DFT results

Pb$_{4}$S$_{2}$SeTe (space group R3m), (11$\bar{2}$0) facet, d$_{slab}$ = 4.4 Å | DFT-PBE | IP 4.83 eV
PbGe$_{3}$SSe$_{2}$Te, 2D sheet | DFT-PBE | mixing energy relative to isostructural Pb$_{4}$SSe$_{2}$Te and Ge$_{4}$SSe$_{2}$Te sheets 30.87 meV/atom
Ta$_{2}$MoCo (space group Fm$\bar{3}$m), (110) facet, d$_{slab}$ = 8.8 Å | DFT-PBEsol | surface energy σ 2.72 J/m2
Ga$_{2}$Al$_{3}$P$_{5}$ (space group Cm), Ga-site Sn (Sn$_\text{Ga}$), 1 out of 6 | PBEsol+D3(BJ) (remark: doubtful: it includes the strain energy of another functional's geometry) | substitutional energy 1.46 eV